| Compound | Space group | Functional | Result | measured |
|---|---|---|---|---|
| ScHfSb | I4/mmm | r2SCAN meta-GGA | mass density 8.42 g/cm³; energy above the convex hull of competing phases 33 meV atom⁻¹; cohesive energy E_c 5.05 eV atom⁻¹; density of states at the Fermi level 0.92 per eV per atom | - |
| ScAlGe | Cmcm | r2SCAN meta-GGA | mass density 4.48 g/cm³; energy above the convex hull of competing phases -24 meV atom⁻¹; cohesive energy E_c 4.47 eV atom⁻¹; density of states at the Fermi level 0.31 per eV per atom | - |
| AlSiP | R3m | r2SCAN meta-GGA | mass density 2.32 g/cm³; energy above the convex hull of competing phases 61 meV atom⁻¹; cohesive energy E_c 4.32 eV atom⁻¹ | - |
| defect chalcopyrite HgAl2S4 | - | r2SCAN meta-GGA | mass density 3.99 g/cm³; energy above the convex hull of competing phases -31 meV atom⁻¹; cohesive energy E_c 3.77 eV atom⁻¹ | density = 4.08 g/cm³ (tetragonal, chalcopyrite type) |
| YMg2In3 | Immm | r2SCAN meta-GGA | mass density 5.26 g/cm³; energy above the convex hull of competing phases 123 meV atom⁻¹; cohesive energy E_c 2.72 eV atom⁻¹; density of states at the Fermi level 0.41 per eV per atom | - |
| ErBiCl6 | C2 | r2SCAN+rVV10 | mass density 4.08 g/cm³; energy above the convex hull of competing phases 18 meV atom⁻¹ | - |
| V5Ga2C3 | R-3m | r2SCAN meta-GGA | mass density 6.37 g/cm³; energy above the convex hull of competing phases -1 meV atom⁻¹; cohesive energy E_c 5.77 eV atom⁻¹; density of states at the Fermi level 0.51 per eV per atom | - |
| CuZn2AlS4 | I-42m | r2SCAN+rVV10 | mass density 3.87 g/cm³; energy above the convex hull of competing phases 1 meV atom⁻¹; cohesive energy E_c 3.91 eV atom⁻¹ | - |
| Sc2CuSe | Cmcm | r2SCAN meta-GGA | mass density 5.05 g/cm³; energy above the convex hull of competing phases 19 meV atom⁻¹; cohesive energy E_c 4.65 eV atom⁻¹; density of states at the Fermi level 0.54 per eV per atom | - |
| CaRh4Ge2 | P42/mnm | r2SCAN meta-GGA | mass density 8.72 g/cm³; energy above the convex hull of competing phases 49 meV atom⁻¹; cohesive energy E_c 5.14 eV atom⁻¹; density of states at the Fermi level 0.62 per eV per atom | - |
| NaSmS2 | R-3m | r2SCAN meta-GGA | mass density 4.16 g/cm³; energy above the convex hull of competing phases -112 meV atom⁻¹ | - |
| AgCdInSe3 | Cm | r2SCAN+rVV10 | mass density 5.67 g/cm³; energy above the convex hull of competing phases 14 meV atom⁻¹; cohesive energy E_c 3.10 eV atom⁻¹ | - |
| beta-tantalum oxide nitride | P21/c | r2SCAN+rVV10 | mass density 11.01 g/cm³; energy above the convex hull of competing phases -82 meV atom⁻¹; cohesive energy E_c 7.53 eV atom⁻¹ | - |
| CaPbTe2 | R-3m | r2SCAN+rVV10 | mass density 6.26 g/cm³; energy above the convex hull of competing phases 25 meV atom⁻¹; cohesive energy E_c 3.76 eV atom⁻¹ | - |
| ordered Sr0.75Ca0.25Ge2 | R32 | r2SCAN meta-GGA | mass density 4.86 g/cm³; energy above the convex hull of competing phases 82 meV atom⁻¹; cohesive energy E_c 3.70 eV atom⁻¹; density of states at the Fermi level 0.06 per eV per atom | - |
| Pb2PtO6 | Pnnm | r2SCAN meta-GGA | mass density 9.39 g/cm³; energy above the convex hull of competing phases 18 meV atom⁻¹; cohesive energy E_c 4.02 eV atom⁻¹ | - |
| BaLa2Cu2O6 | I4/mmm | r2SCAN+U | mass density 6.84 g/cm³; energy above the convex hull of competing phases 21 meV atom⁻¹ | - |
| In2SnO5 | I41/amd | r2SCAN meta-GGA | mass density 5.83 g/cm³; energy above the convex hull of competing phases 198 meV atom⁻¹; cohesive energy E_c 4.41 eV atom⁻¹ | - |
| Y3In5O12 | Ia-3d | r2SCAN meta-GGA | mass density 6.24 g/cm³; energy above the convex hull of competing phases 105 meV atom⁻¹; cohesive energy E_c 5.43 eV atom⁻¹ | - |
| MgHfN2 | R-3m | r2SCAN meta-GGA | mass density 8.54 g/cm³; energy above the convex hull of competing phases 13 meV atom⁻¹; cohesive energy E_c 6.08 eV atom⁻¹ | - |
| Sc4GeS3 | I4/mmm | r2SCAN meta-GGA | mass density 3.90 g/cm³; energy above the convex hull of competing phases -6 meV atom⁻¹; density of states at the Fermi level 0.37 per eV per atom | - |
| TiTaN2 | R-3m | r2SCAN meta-GGA | mass density 10.58 g/cm³; energy above the convex hull of competing phases 157 meV atom⁻¹; cohesive energy E_c 7.05 eV atom⁻¹; density of states at the Fermi level 0.41 per eV per atom | - |
| La2FeAlO6 | R-3 | r2SCAN meta-GGA | mass density 6.56 g/cm³; energy above the convex hull of competing phases 26 meV atom⁻¹; cohesive energy E_c 6.49 eV atom⁻¹ | - |
| CdBi2 | Pnnm | r2SCAN meta-GGA | mass density 9.42 g/cm³; energy above the convex hull of competing phases 79 meV atom⁻¹; cohesive energy E_c 1.80 eV atom⁻¹; density of states at the Fermi level 0.45 per eV per atom | - |